Relaxed structures from a DFT study of interstitial Si near the interface of HfO2/SiO2 on Si(001)

They can include metastable forms and reference structures, such as a clean host or a free molecule. Learned potentials proposed many of the starting structures, and made any amorphous part.

A periodic cell (H4Hf33O130Si123), relaxed in r2SCAN:
290
Lattice="10.8885 0 0 0 10.8885 0 1.0762 -0.3654 37.9438" pbc="T T T"
O 2.854 2.755 0.121
O 8.313 8.138 0.172
Si 9.465 9.286 0.247
Si 4.038 3.874 0.272
Si 1.597 1.754 0.406
Si 2.005 7.062 0.365
Si 4.098 9.406 0.39
Si 7.204 6.989 0.478
Si 7.516 1.817 0.556
Si 9.183 3.6 0.583
Si 0.241 8.164 1.524
Si 2.827 0.071 1.592
Si 5.675 2.799 1.633
Si 8.488 0.04 1.697
Si 3.033 5.483 1.706
Si 5.63 8.216 1.713
Si 0.101 2.788 1.833
Si 8.31 5.405 1.777
Si 4.267 1.401 2.954
Si 1.556 4.183 3.05
Si 9.78 6.818 2.978
Si 1.525 9.555 2.975
Si 7.027 9.596 3.02
Si 6.922 4.128 3.136
Si 4.341 6.832 3.107
Si 9.781 1.321 3.174
Si 8.394 8.191 4.343
Si 5.622 0.05 4.358
Si 8.342 2.731 4.416
Si 2.921 2.762 4.351
Si 0.208 5.515 4.419
Si 2.905 8.215 4.361
Si 0.252 -0.027 4.469
Si 5.639 5.492 4.51
Si 4.273 9.57 5.738
Si 1.596 1.4 5.763
Si 6.969 1.39 5.756
Si 4.239 4.11 5.775
Si 9.721 4.119 5.75
Si 1.557 6.876 5.757
Si 7.047 6.864 5.779
Si 9.723 9.527 5.767
Si 2.937 0.046 7.132
Si 8.348 0.024 7.084
Si 5.622 2.758 7.109
Si 11.088 2.755 7.104
Si 2.896 5.501 7.106
Si 8.378 5.477 7.135
Si 5.647 8.217 7.109
Si 11.078 8.189 7.134
Si 9.698 1.392 8.447
Si 4.295 1.411 8.493
Si 1.542 4.148 8.461
Si 6.98 4.114 8.469
Si 4.276 6.84 8.464
Si 9.724 6.84 8.506
Si 1.55 9.561 8.47
Si 7.01 9.576 8.472
Si 11.035 0.011 9.8
Si 5.674 0.055 9.832
Si 8.327 2.739 9.821
Si 2.934 2.818 9.803
Si 5.626 5.475 9.833
Si 2.928 8.211 9.824
Si 8.344 8.206 9.847
Si 11.073 5.475 9.85
Si 1.536 1.42 11.04
Si 4.291 4.136 11.244
Si 9.658 4.122 11.165
Si 6.964 6.845 11.195
Si 1.557 6.854 11.182
Si 4.33 9.57 11.16
Si 9.678 9.57 11.233
Si 6.999 1.393 11.251
Si 2.948 0.128 12.358
Si 11.036 2.7 12.4
Si 11.08 8.206 12.541
Si 5.65 2.758 12.627
Si 2.929 5.545 12.568
Si 8.308 5.488 12.551
Si 5.645 8.211 12.593
Si 8.297 -0.003 12.656
Si 1.499 4.081 13.692
Si 1.638 9.655 13.687
Si 4.247 1.351 13.905
Si 9.741 1.378 13.88
Si 9.702 6.851 13.899
Si 6.973 4.148 14.01
Si 4.208 6.952 14.006
Si 6.957 9.524 14.108
Si 2.597 2.56 15.05
Si 10.899 5.218 15.05
Si 0.52 0.245 15.084
Si 8.689 3.001 15.175
Si 3.232 8.808 15.166
Si 5.051 10.43 15.207
Si 5.792 5.795 15.277
Si 8.181 7.884 15.392
O 1.532 1.433 15.575
O 9.808 4.117 15.662
O 7.009 6.796 15.694
H 0.804 5.848 16.128
O 3.032 3.352 16.404
O 8.144 2.219 16.509
O 11.122 10.295 16.465
H 5.331 -0.035 16.611
O 2.412 8.673 16.616
O 5.075 5.481 16.711
O 8.808 8.131 16.899
Si 1.221 9.43 17.435
Si 2.557 3.447 17.948
O 6.449 3.626 17.858
O 9.99 5.954 17.939
Si 7.813 2.764 17.997
O 1.028 4.037 18.044
Si 5.281 4.717 18.11
Si 9.711 7.542 18.111
O 11.108 8.351 18.116
O 9.19 3.505 18.491
O 1.941 10.394 18.522
O 2.624 1.996 18.622
O 3.793 4.284 18.622
Si 10.461 4.544 18.613
O 7.347 1.574 18.974
O 5.923 5.618 19.303
Si 2.101 0.775 19.521
O 8.929 7.735 19.559
O 6.619 10.083 19.965
O 0.632 1.208 20.058
Si 7.503 0.554 20.204
O 10.696 4.798 20.186
O 9.113 0.264 20.253
O 3.096 0.594 20.796
Si 6.414 5.208 20.793
Si 1.36 8.646 20.776
O 7.848 4.521 21.03
Si 10.299 0.998 21.053
Si 9.165 7.92 21.147
Hf 6.021 8.821 21.333
O 5.342 4.153 21.444
O 10.523 8.696 21.416
O 6.437 6.678 21.521
O 7.148 1.161 21.654
O 3.311 5.724 21.701
Hf 9.723 4.447 21.802
O 10.012 2.414 21.86
O 4.167 8.217 21.907
O 9.28 6.547 22.039
O 7.935 8.63 22.007
O 2.921 3.113 22.174
Si 3.961 4.332 22.224
O 1.592 7.589 22.252
O 10.606 0.146 22.4
Si 3.114 7.126 22.446
O 5.388 10.29 22.594
Hf 3.22 0.998 22.714
O 11.314 4.778 23.123
Hf 0.74 9.36 23.203
Hf 7.615 6.627 23.363
O 2.646 9.948 23.417
Hf 6.619 0.845 23.544
O 1.554 1.728 23.566
O 4.932 1.935 23.588
O 6.498 5.002 23.828
O 3.883 4.568 23.875
Hf 10.413 1.534 23.971
O 8.414 2.011 24.006
O 8.89 4.871 23.957
Hf 1.867 3.763 24.133
O 3.405 7.177 24.092
O 5.919 7.612 24.055
Hf 4.495 9.21 24.202
Hf 10.495 6.014 24.733
O 11.534 7.783 24.668
O 8.785 7.459 24.784
O 10.733 10.644 24.807
O 6.311 10.136 24.888
Hf 7.533 3.616 25.035
Hf 5.078 5.906 25.016
O 3.824 0.298 25.133
O 11.055 3.039 25.244
O 1.434 5.429 25.45
O 6.619 1.664 25.557
Hf 4.58 2.178 25.735
O 2.734 2.948 25.847
O 5.625 4.002 25.953
Hf 2.186 7.284 26.032
O 3.764 8.733 26.085
O 6.753 6.261 26.325
O 3.793 5.99 26.529
O 8.66 9.772 26.533
O 9.845 5.995 26.609
Hf 6.882 -0.24 26.77
Hf 8.357 7.584 26.785
Hf 10.577 10.417 26.838
O 1.521 0.763 26.911
O 8.043 3.753 26.923
O 1.331 9.108 26.896
Hf 3.074 10.449 26.951
O 9.977 1.456 27.057
Hf 0.986 2.701 27.158
O 4.74 0.906 27.393
O 6.543 8.821 27.562
Hf 6.56 4.914 27.916
O 10.022 7.948 28.025
O 1.961 6.864 28.083
O 7.322 1.132 28.205
O 10.447 3.915 28.202
O 2.312 3.748 28.307
Hf 8.931 2.499 28.405
O 4.953 3.678 28.481
Hf 3.426 5.447 28.51
O 8.076 6.174 28.55
Hf 10.009 5.852 28.754
O 5.265 6.389 28.855
O 2.822 9.693 28.905
O 10.661 10.325 28.908
Hf 0.882 8.501 29.002
Hf 5.639 1.875 29.214
O 0.943 1.867 29.37
O 7.344 3.469 29.415
Hf 5.803 8.33 29.394
O 5.457 10.485 29.678
O 3.766 1.501 29.911
O 11.103 6.932 30.127
Hf 2.384 2.955 30.212
O 9.311 1.876 30.297
O 2.91 5.097 30.383
O 7.414 8.194 30.373
Hf 3.658 10.362 30.549
Hf 10.934 0.484 30.617
O 9.575 4.661 30.732
O 4.452 8.469 30.905
O 0.95 9.353 30.909
O 5.883 2.502 31.245
Hf 7.961 3.24 31.412
O 1.978 0.851 31.615
O 1.081 3.673 31.671
Si 7.738 8.393 31.945
Si 10.605 4.497 31.958
O 3.53 3.375 32.074
O 7.098 4.928 32.069
O 9.198 7.83 32.208
Hf 11.19 7.859 32.154
O 9.905 0.09 32.299
O 2.423 7.204 32.26
O 7.489 9.942 32.314
Si 4.86 2.595 32.517
Hf 2.539 5.176 32.471
O 7.825 1.697 32.636
O 11.262 5.805 32.627
O 3.242 9.832 32.712
O 6.524 7.582 32.76
Si 8.426 0.238 32.933
O 4.289 1.109 32.884
O 4.746 5.934 32.944
Si 2.775 0.469 33.006
Hf 4.082 7.942 32.968
O 9.765 3.593 33.055
Si 6.396 5.929 33.092
O 5.462 3.317 33.847
O 11.215 8.725 33.932
O 1.943 0.773 34.318
O 2.451 5.197 34.429
O 7.201 5.824 34.504
O 8.265 0.059 34.554
Si 9.988 3.437 34.721
O 3.431 7.611 34.82
O 11.514 2.882 35.049
O 8.79 2.511 35.244
O 9.269 7.466 35.231
O 3.494 2.543 35.315
O 9.65 4.914 35.272
Si 1.963 1.961 35.435
Si 5.121 2.803 35.375
Si 2.45 6.453 35.446
Si 10.764 8.143 35.361
O 6.201 1.571 35.522
Si 8.498 6.06 35.468
Si 7.814 1.243 35.558
O 11.831 6.985 35.727
O 5.444 3.818 36.609
O 10.811 9.234 36.593
O 1.862 1.28 36.9
O 2.871 5.887 36.91
O 7.872 5.999 36.964
O 8.161 0.79 37.057
H 5.817 9.611 37.119
H 10.743 3.653 37.195
O 4.088 7.906 37.861

A periodic cell (H4Hf33O130Si123), relaxed in r2SCAN:
290
Lattice="10.8885 0 0 0 10.8885 0 1.0762 -0.3654 37.9438" pbc="T T T"
O 2.868 2.7 0.11
O 8.334 8.078 0.167
Si 9.472 9.24 0.248
Si 4.043 3.829 0.271
Si 1.605 1.706 0.396
Si 2.016 7.023 0.355
Si 4.119 9.357 0.403
Si 7.522 1.769 0.543
Si 7.213 6.941 0.477
Si 9.194 3.547 0.585
Si 0.255 8.119 1.525
Si 2.838 0.022 1.594
Si 5.687 2.75 1.633
Si 8.492 -0.01 1.695
Si 3.037 5.435 1.702
Si 5.647 8.164 1.727
Si 0.115 2.734 1.835
Si 8.32 5.353 1.778
Si 4.285 1.346 2.959
Si 9.799 6.762 2.981
Si 1.544 9.5 2.984
Si 7.049 9.541 3.033
Si 1.575 4.126 3.057
Si 6.941 4.07 3.143
Si 4.356 6.771 3.113
Si 9.797 1.262 3.176
Si 5.643 -0.006 4.369
Si 2.944 2.706 4.362
Si 8.363 2.672 4.425
Si 0.228 5.457 4.427
Si 8.42 8.133 4.355
Si 2.927 8.157 4.372
Si 5.659 5.434 4.519
Si 0.271 10.804 4.478
Si 1.623 1.337 5.776
Si 6.998 1.328 5.771
Si 4.268 4.046 5.791
Si 9.749 4.056 5.763
Si 1.585 6.811 5.771
Si 7.074 6.801 5.792
Si 4.301 9.508 5.752
Si 9.752 9.462 5.784
Si 2.968 -0.018 7.148
Si 8.378 -0.041 7.102
Si 0.231 2.692 7.12
Si 5.655 2.695 7.128
Si 2.926 5.435 7.123
Si 5.679 8.155 7.125
Si 8.409 5.414 7.151
Si 0.223 8.123 7.152
Si 4.331 1.344 8.514
Si 9.735 1.322 8.467
Si 7.02 4.044 8.491
Si 1.579 4.077 8.485
Si 4.314 6.77 8.482
Si 9.761 6.77 8.528
Si 1.589 9.489 8.491
Si 7.046 9.508 8.497
Si 11.076 -0.06 9.819
Si 2.972 2.746 9.83
Si 8.37 2.668 9.845
Si 2.971 8.139 9.847
Si 5.712 -0.01 9.857
Si 5.668 5.407 9.853
Si 11.113 5.403 9.877
Si 8.386 8.136 9.871
Si 1.58 1.339 11.07
Si 9.707 4.04 11.197
Si 1.604 6.777 11.21
Si 7.012 6.769 11.222
Si 4.375 9.497 11.185
Si 7.047 1.321 11.282
Si 4.34 4.064 11.268
Si 9.727 9.497 11.26
Si 2.987 0.041 12.392
Si 11.087 2.613 12.438
Si 8.357 5.407 12.578
Si 2.983 5.47 12.598
Si 5.702 8.147 12.616
Si 11.132 8.132 12.572
Si 8.353 -0.077 12.688
Si 5.699 2.69 12.658
Si 1.568 3.985 13.724
Si 1.688 9.569 13.745
Si 4.302 1.263 13.923
Si 9.799 1.286 13.933
Si 9.764 6.759 13.923
Si 4.264 6.894 14.026
Si 7.033 4.071 14.052
Si 7.031 9.438 14.145
Si 2.658 2.454 15.085
Si 10.971 5.129 15.068
Si 0.573 0.145 15.159
Si 8.754 2.918 15.223
Si 3.302 8.745 15.221
Si 5.125 10.356 15.233
Si 5.857 5.746 15.287
Si 8.27 7.793 15.438
O 1.589 1.338 15.636
O 9.879 4.037 15.691
O 7.071 6.734 15.768
H 0.893 5.75 16.142
O 3.126 3.221 16.447
H 5.397 -0.096 16.636
O 8.24 2.155 16.584
O 11.198 10.202 16.559
O 5.081 5.444 16.701
O 2.52 8.649 16.703
O 8.943 8.021 16.938
Si 1.291 9.334 17.529
O 6.622 3.713 17.82
O 10.151 5.858 17.949
Si 7.931 2.781 18.048
Si 2.708 3.295 18.003
Si 5.372 4.697 18.089
O 1.18 3.873 18.165
Si 9.843 7.433 18.157
O 11.253 8.213 18.234
O 9.34 3.452 18.534
O 3.935 4.164 18.647
O 2.886 1.821 18.662
Si 10.614 4.469 18.67
O 1.911 10.254 18.716
O 7.381 1.728 19.123
O 5.965 5.654 19.276
O 7.36 10.037 19.501
Si 2.291 0.656 19.586
O 9.028 7.619 19.598
Si 7.812 0.557 20.149
O 9.441 0.641 20.161
O 10.797 4.806 20.231
Hf 6.481 8.439 20.17
O 1.039 1.343 20.336
O 3.313 0.21 20.835
Si 6.401 5.183 20.796
O 7.867 4.566 21.041
Si 4.553 9.808 21.042
Si 10.554 1.201 21.145
Si 9.297 8.013 21.178
O 5.285 4.163 21.409
O 10.434 9.045 21.43
O 6.34 6.663 21.454
O 7.255 0.826 21.643
O 3.341 5.874 21.646
Hf 9.758 4.571 21.838
O 7.866 8.54 21.809
O 10.149 2.56 21.982
O 4.034 8.477 22.043
O 9.421 6.667 22.137
O 2.905 3.159 22.172
Si 3.901 4.43 22.189
O 1.509 7.753 22.158
Si 2.969 7.257 22.393
O 10.799 0.309 22.465
O 4.9 -0.201 22.591
Hf 3.229 1.152 23.026
Hf 11.504 9.308 23.135
O 11.335 4.919 23.154
Hf 7.515 6.858 23.232
O 2.432 10.089 23.383
Hf 6.535 0.922 23.501
O 1.509 1.894 23.739
O 4.977 2.178 23.679
O 6.481 5.174 23.745
O 3.803 4.706 23.828
O 8.329 2.069 23.945
O 8.874 4.875 23.921
O 3.311 7.257 24.047
Hf 10.373 1.61 24.057
O 5.843 7.701 24.084
Hf 4.445 9.251 24.092
Hf 1.835 3.894 24.204
O 11.412 7.878 24.646
Hf 10.379 6.079 24.721
O 6.238 10.19 24.734
O 8.68 7.493 24.774
O 10.593 10.644 24.784
Hf 7.476 3.702 24.912
Hf 5.025 6 24.96
O 3.704 0.524 25.077
O 10.984 3.184 25.297
O 1.343 5.549 25.495
O 6.577 1.664 25.606
O 5.602 4.123 25.818
O 2.726 3.067 25.905
Hf 4.61 2.314 25.993
Hf 2.107 7.384 25.961
O 3.659 8.855 25.957
O 6.664 6.303 26.332
O 3.729 6.094 26.501
O 8.554 9.762 26.51
O 9.748 6.044 26.606
Hf 6.756 -0.224 26.698
O 7.976 3.763 26.837
Hf 8.249 7.604 26.774
Hf 10.454 10.445 26.796
O 1.426 0.826 26.855
O 1.219 9.154 26.864
Hf 2.973 10.507 26.887
O 9.896 1.497 26.96
Hf 0.94 2.764 27.158
O 4.759 0.667 27.379
O 6.421 8.819 27.536
Hf 6.472 4.859 27.809
O 5.025 3.244 28.035
O 1.884 6.977 28.057
O 9.9 7.972 28.057
O 7.328 1.034 28.193
O 10.372 3.941 28.195
Hf 8.848 2.511 28.328
O 2.293 3.822 28.311
Hf 3.251 5.592 28.47
O 7.962 6.136 28.531
Hf 9.896 5.875 28.751
O 5.174 6.278 28.83
O 2.734 9.736 28.837
O 10.574 10.383 28.882
Hf 11.653 8.554 28.979
Hf 5.653 1.708 29.232
O 0.925 1.908 29.332
O 7.253 3.443 29.368
Hf 5.735 8.265 29.36
O 5.418 10.447 29.734
O 3.724 1.483 29.859
O 11.051 6.945 30.102
O 9.271 1.918 30.235
Hf 2.377 2.97 30.194
O 2.951 5.096 30.371
O 7.342 8.166 30.351
Hf 3.57 10.339 30.503
Hf 10.881 0.537 30.579
O 9.508 4.684 30.728
O 4.341 8.415 30.824
O 0.894 9.381 30.88
O 5.817 2.521 31.213
Hf 7.904 3.26 31.36
O 1.945 0.866 31.588
O 1.041 3.708 31.609
Si 10.557 4.508 31.938
Si 7.688 8.402 31.913
O 3.473 3.361 32.082
O 7.056 4.938 32.053
Hf 11.146 7.87 32.131
O 2.371 7.206 32.244
O 9.152 7.848 32.174
O 9.863 0.125 32.259
O 7.453 9.957 32.259
Hf 2.493 5.18 32.448
Si 4.819 2.597 32.509
O 7.776 1.711 32.579
O 11.214 5.815 32.611
O 6.479 7.598 32.745
O 3.206 9.833 32.662
Si 8.381 0.256 32.889
O 4.264 1.106 32.875
O 4.711 5.94 32.926
Hf 4.04 7.94 32.936
Si 2.748 0.474 32.976
O 9.755 3.579 33.037
Si 6.361 5.939 33.08
O 5.434 3.313 33.837
O 11.174 8.72 33.917
O 1.924 0.761 34.297
O 2.43 5.191 34.403
O 8.225 0.063 34.508
O 7.175 5.833 34.488
Si 9.974 3.424 34.703
O 3.403 7.61 34.788
O 11.499 2.865 35.041
O 8.775 2.495 35.221
O 9.247 7.453 35.222
O 3.476 2.533 35.307
O 9.627 4.899 35.252
Si 1.948 1.941 35.427
Si 5.103 2.791 35.367
Si 2.433 6.445 35.426
Si 10.741 8.129 35.35
Si 7.797 1.231 35.541
O 6.185 1.561 35.509
Si 8.476 6.045 35.457
O 11.813 6.969 35.701
O 5.433 3.796 36.607
O 10.801 9.206 36.592
O 1.861 1.249 36.889
O 2.864 5.877 36.885
O 8.161 0.764 37.032
O 7.861 5.97 36.957
H 5.846 9.565 37.136
H 10.75 3.604 37.195
O 4.115 7.856 37.86

A periodic cell (H4Hf33O130Si123, charge +1, net moment 1 μB), relaxed in r2SCAN:
290
Lattice="10.8885 0 0 0 10.8885 0 1.0762 -0.3654 37.9438" pbc="T T T"
O 2.875 2.742 0.107
O 8.347 8.118 0.177
Si 4.051 3.871 0.273
Si 9.478 9.286 0.266
Si 1.614 1.748 0.406
Si 2.028 7.069 0.381
Si 4.132 9.398 0.399
Si 7.225 6.984 0.496
Si 7.535 1.814 0.563
Si 9.209 3.593 0.589
Si 0.269 8.17 1.538
Si 2.857 0.066 1.593
Si 5.699 2.8 1.638
Si 8.508 0.037 1.711
Si 3.057 5.478 1.712
Si 5.661 8.214 1.733
Si 0.13 2.784 1.841
Si 8.342 5.399 1.785
Si 4.301 1.392 2.959
Si 9.817 6.809 2.988
Si 1.565 9.549 2.986
Si 7.063 9.587 3.041
Si 6.96 4.117 3.145
Si 1.592 4.172 3.061
Si 4.377 6.817 3.117
Si 9.818 1.311 3.183
Si 5.661 0.045 4.372
Si 8.384 2.722 4.427
Si 2.963 2.752 4.363
Si 0.25 5.507 4.43
Si 2.948 8.205 4.371
Si 8.439 8.181 4.359
Si 0.295 -0.034 4.48
Si 5.684 5.482 4.521
Si 1.645 1.386 5.777
Si 7.019 1.378 5.769
Si 4.291 4.095 5.786
Si 9.771 4.105 5.762
Si 7.097 6.849 5.793
Si 1.609 6.861 5.769
Si 9.776 9.513 5.781
Si 4.322 9.556 5.75
Si 2.991 0.031 7.147
Si 8.405 0.014 7.098
Si 0.254 2.743 7.118
Si 5.677 2.745 7.125
Si 2.955 5.489 7.118
Si 0.248 8.176 7.149
Si 5.702 8.205 7.124
Si 8.434 5.464 7.151
Si 4.358 1.39 8.509
Si 9.76 1.375 8.465
Si 1.609 4.13 8.472
Si 7.042 4.095 8.486
Si 4.339 6.822 8.482
Si 9.79 6.822 8.521
Si 1.613 9.541 8.491
Si 7.075 9.56 8.485
Si 5.745 0.037 9.849
Si 11.1 -0.007 9.82
Si 8.392 2.722 9.843
Si 3 2.798 9.817
Si 2.998 8.193 9.848
Si 5.698 5.46 9.852
Si 11.149 5.458 9.864
Si 8.416 8.194 9.861
Si 1.608 1.398 11.059
Si 9.738 4.103 11.177
Si 1.631 6.829 11.207
Si 7.047 6.831 11.208
Si 4.412 9.548 11.181
Si 7.074 1.365 11.276
Si 4.367 4.11 11.256
Si 9.749 9.551 11.259
Si 3.031 0.11 12.373
Si 11.103 2.672 12.42
Si 5.727 2.735 12.646
Si 3.013 5.513 12.586
Si 8.411 5.488 12.562
Si 5.744 8.194 12.618
Si 11.156 8.187 12.566
Si 8.374 -0.028 12.697
Si 1.576 4.045 13.702
Si 1.734 9.624 13.699
Si 4.33 1.319 13.93
Si 9.83 1.345 13.923
Si 9.793 6.838 13.949
Si 7.091 4.127 13.992
Si 4.321 6.907 14.013
Si 7.054 9.489 14.166
Si 0.614 0.191 15.116
Si 2.664 2.516 15.057
Si 11.003 5.197 15.074
Si 8.79 2.998 15.195
Si 3.332 8.749 15.16
Si 5.131 10.395 15.236
Si 5.931 5.756 15.264
Si 8.291 7.854 15.49
O 1.618 1.385 15.63
O 9.908 4.106 15.702
O 7.11 6.765 15.781
H 0.907 5.812 16.164
O 3.095 3.368 16.383
O 8.22 2.268 16.549
O 11.213 10.193 16.481
H 5.384 -0.071 16.646
O 2.499 8.555 16.601
O 5.207 5.31 16.659
O 8.934 8.087 17.01
Si 1.321 9.317 17.425
Si 2.674 3.404 17.935
O 10.101 5.92 18.025
Si 7.965 2.747 18.064
O 6.572 3.572 18.079
O 1.164 4.008 18.133
Si 5.388 4.673 18.109
Si 9.848 7.51 18.223
O 11.288 8.25 18.227
O 2.784 1.906 18.511
O 2.05 10.246 18.528
O 9.343 3.477 18.573
O 3.896 4.246 18.631
Si 10.601 4.522 18.68
O 7.638 1.488 19.002
O 5.947 5.716 19.233
Si 2.132 0.726 19.369
O 0.623 1.242 19.737
O 9.159 7.732 19.712
O 6.819 9.991 19.84
Si 7.682 0.434 20.198
O 10.83 4.81 20.267
O 9.262 0.065 20.409
O 4.251 8.144 20.515
O 2.963 0.442 20.719
Si 6.422 5.273 20.716
Si 2.962 7.23 20.654
Si 10.472 0.99 20.919
O 7.848 4.573 20.927
Hf 6.037 8.792 21.142
O 5.355 4.216 21.332
Si 9.289 7.956 21.315
O 6.414 6.688 21.517
O 7.171 1.006 21.62
O 3.304 5.815 21.617
O 9.966 2.357 21.679
O 3.034 3.028 21.674
Hf 9.659 4.411 21.731
O 10.524 8.821 21.779
O 1.967 7.714 21.914
Si 3.927 4.278 22.02
O 7.92 8.547 22.037
O 11.225 0.373 22.229
O 9.383 6.523 22.168
Hf 3.121 1.121 22.542
O 5.355 10.055 22.528
Si 2.216 6.473 23.029
Hf 0.738 9.468 23.25
O 2.678 9.964 23.237
O 10.949 4.259 23.298
Hf 7.524 6.679 23.366
Hf 6.602 0.758 23.487
O 4.879 1.793 23.482
O 1.705 2.009 23.608
O 3.811 4.468 23.68
Hf 10.508 1.787 23.801
O 6.391 5.007 23.753
O 8.426 2.056 23.932
O 8.721 4.972 24.043
O 5.781 7.597 24.038
O 3.299 7.18 24.131
Hf 1.797 3.984 24.342
Hf 4.417 9.245 24.261
O 11.582 7.811 24.495
O 10.721 -0.119 24.658
Hf 10.312 6.066 24.731
O 8.729 7.546 24.784
O 6.229 10.121 24.88
Hf 7.439 3.611 24.985
Hf 4.992 5.87 24.959
O 3.726 0.233 25.172
O 11.043 2.953 25.385
O 6.569 1.637 25.466
O 1.214 5.492 25.623
Hf 4.491 2.132 25.654
O 2.733 3.033 25.939
O 5.523 3.96 25.862
Hf 2.146 7.308 26.116
O 3.717 8.729 26.15
O 6.656 6.27 26.265
O 3.691 5.938 26.497
O 8.631 9.828 26.48
O 9.707 6.037 26.583
Hf 6.853 -0.199 26.756
Hf 8.265 7.628 26.791
Hf 10.54 10.5 26.779
O 1.486 0.769 26.906
O 7.938 3.763 26.884
O 1.245 9.113 26.859
Hf 3.032 10.462 27.019
O 9.924 1.469 27.136
Hf 0.939 2.7 27.264
O 4.683 0.961 27.366
O 6.534 8.854 27.552
Hf 6.49 4.946 27.88
O 9.928 7.935 28.04
O 1.973 6.942 28.14
O 7.244 1.176 28.18
O 10.36 3.96 28.213
Hf 8.848 2.549 28.405
O 2.232 3.804 28.377
O 4.891 3.738 28.467
O 7.968 6.21 28.534
Hf 3.389 5.472 28.553
Hf 9.9 5.875 28.793
O 5.21 6.44 28.816
O 10.601 10.344 28.848
Hf 11.668 8.526 29.012
O 2.711 9.732 28.951
Hf 5.571 1.937 29.192
O 0.896 1.883 29.369
O 7.268 3.516 29.409
Hf 5.768 8.36 29.396
O 5.396 10.495 29.62
O 3.715 1.527 29.896
O 11.036 6.933 30.123
O 9.242 1.905 30.28
Hf 2.332 2.973 30.255
O 2.925 5.103 30.425
O 7.37 8.209 30.387
Hf 10.857 0.492 30.597
Hf 3.631 10.389 30.562
O 9.5 4.699 30.742
O 4.422 8.498 30.904
O 11.692 9.37 30.905
O 5.81 2.535 31.23
Hf 7.887 3.264 31.422
O 1.907 0.867 31.599
O 1.013 3.711 31.662
Si 10.535 4.525 31.968
Si 7.68 8.409 31.965
O 3.452 3.365 32.121
O 7.038 4.948 32.086
O 9.137 7.84 32.23
Hf 11.126 7.876 32.186
O 9.838 0.125 32.281
O 2.37 7.217 32.258
O 7.43 9.96 32.318
Si 4.802 2.592 32.521
Hf 2.481 5.192 32.501
O 7.75 1.713 32.624
O 11.2 5.825 32.645
O 3.155 9.833 32.688
O 4.237 1.085 32.827
O 6.464 7.6 32.773
Si 8.365 0.261 32.934
Si 2.706 0.475 32.993
O 4.693 5.947 32.969
Hf 4.028 7.954 32.979
O 9.708 3.604 33.055
Si 6.345 5.947 33.118
O 5.431 3.294 33.844
O 11.17 8.745 33.948
O 1.902 0.787 34.315
O 2.407 5.217 34.449
O 7.165 5.846 34.52
O 8.23 0.077 34.551
Si 9.952 3.447 34.727
O 3.382 7.635 34.823
O 11.482 2.889 35.043
O 8.753 2.522 35.245
O 9.236 7.482 35.242
O 3.467 2.548 35.304
O 9.62 4.927 35.267
Si 1.934 1.971 35.442
Si 5.096 2.8 35.385
Si 10.728 8.161 35.385
O 6.173 1.567 35.537
Si 8.469 6.073 35.484
Si 2.414 6.473 35.47
Si 7.788 1.249 35.575
O 11.795 6.999 35.739
O 5.433 3.827 36.602
O 10.797 9.254 36.607
O 1.856 1.288 36.904
O 2.856 5.907 36.921
O 7.862 6.002 36.984
O 8.162 0.791 37.064
H 5.857 9.597 37.127
H 10.763 3.645 37.198
O 4.128 7.893 37.865
